TiCu2 (space group #63) by DFT-HSE06 -> calculated energy gap 0.00 eV
VPd3 (space group Pm-3m), +2.25% uniaxial strain along [111] by DFT-r2SCAN (remark: not the ground state) -> calculated energy gap 0.00 eV
KYTe2 (space group R-3m) by DFT (LDA) -> calculated energy gap 0.99 eV
MgLiCuSnS4 (space group #82), +3% biaxial strain in the (001) plane, other dimensions held by RS-DDH+SOC -> calculated energy gap 2.31 eV
BaSr3O4 (space group Pm-3m), -1% biaxial strain in the (001) plane by mBJ -> calculated energy gap 4.01 eV
CrB-type VB (space group Cmcm), -0.8% uniaxial strain along [010] by HISS -> calculated energy gap 0.00 eV; vs experiment: unstrained VB (Cmcm): band gap = 0 eV (metallic, no gap)
CdAlF6 (space group #166), on the lattice of CdTlF6 by DFT-r2SCAN -> calculated energy gap 0.00 eV
MgIn2Se2S2 (space group P1) by r²SCAN50 -> calculated energy gap 4.90 eV
Sr2PtSe (space group #166) by GW (G0W0 from r²SCAN) -> calculated energy gap 2.03 eV
MgB2C2 (space group #58), at 15 GPa by GLLB-SC -> calculated energy gap 1.88 eV
ordered In0.6Al0.4As0.2Sb0.8 (space group #160), +1% biaxial strain in the (10-10) plane by DFT-HSE06 -> calculated energy gap 0.20 eV
SrThBr6 (space group #148), -2% biaxial strain in the (0001) plane by B1WC -> calculated energy gap 5.40 eV
Zn3Sc2Os (space group #123), on the lattice of Mg3Sc2Os by DFT-HSE06 -> calculated energy gap 0.00 eV
Y2AlSi2 (space group Immm), -0.5% biaxial strain in the (001) plane by DFT-HSE06 -> calculated energy gap 0.00 eV
CdPO2Cl (space group #11) by DFT-HSE06 -> calculated energy gap 3.25 eV
ordered In0.75Al0.25P0.75As0.25 (space group #38) by DFT-HSE06 -> calculated energy gap 1.68 eV
CoPbF6 (space group #148) by DFT-r2SCAN -> calculated energy gap 0.00 eV
Ni4InGe3 (space group #229) by DFT-HSE06 -> calculated energy gap 0.00 eV
LiMgAuSe2 (space group #49) by DD-RSH-CAM -> calculated energy gap 3.47 eV
PtNi5 (space group #65) by DFT-PBEsol -> calculated energy gap 0.00 eV
K3Mg2BiO6 (space group #12) by DFT-HSE06 -> calculated energy gap 3.71 eV
Cu3AsTe2Se2 (space group #5), +3% uniaxial strain along [001], other dimensions held by TASK -> calculated energy gap 0.00 eV
WPt5 (space group #189), at 4.5 GPa by HSE12s -> calculated energy gap 0.00 eV
GeS2 (space group I-42d), -1.5% biaxial strain in the (001) plane by HISS -> calculated energy gap 4.30 eV; vs experiment: unstrained GeS2 (phase not stated): band gap = 3.4 eV